Simulation summary

orthorhombic MoMnC (space group Pna2_1) was studied in DFT (r2SCAN), where its bulk modulus equals 191 GPa.
Within DFT (r2SCAN), tetragonal LaCoC (space group P4_2/mmc) is found to have a largest atomic moment of 1.37 μB, a magnetisation of 0.00 T, a size of the spin polarisation at Fermi level of 0.00 % and a lead of parallel spins over the best other order of -97 meV per magnetic atom.
Within r²SCAN+rVV10, monoclinic ordered CdTe0.25Se0.75 (space group Cm) is found to have a shear modulus of 14 GPa and a Young's modulus of 39 GPa.
orthorhombic bromine monofluoride (space group Cmc2_1) was studied in r²SCAN+rVV10, where its net magnetic moment equals 0.0 μB per atom.
Within DFT (r2SCAN), the (001) facet of tetragonal MnCo3 (space group P4/mmm) is found to have a surface energy of 2.5 J/m².
Within DFT (r2SCAN), the (111) surface of MnCo2P (space group Fm-3m) is found to have a surface energy of 2.0 J/m².
The (120) facet of tetragonal CsAsTe (space group I-4) was studied in r²SCAN+rVV10, where its surface energy equals 0.2 J/m².
Cd2Zn3O5 (space group P3m1) was studied in DFT (r2SCAN), where its formation energy equals -1.5 eV per atom.
Ta (space group P6/mmm) was studied in DFT (r2SCAN), where its formation energy equals 0.1 eV per atom.
Within r²SCAN+U+rVV10, monoclinic FeGeF7 (space group P2_1/m) is found to have a net magnetic moment of 0.0 μB per atom.
Within DFT (r2SCAN), Rb2TiIr3O12 (space group R-3m) is found to have a bulk modulus of 118 GPa.
Within DFT (r2SCAN), orthorhombic GaHf2O4 (space group Imm2) is found to have a volume of 12 Å³ per atom.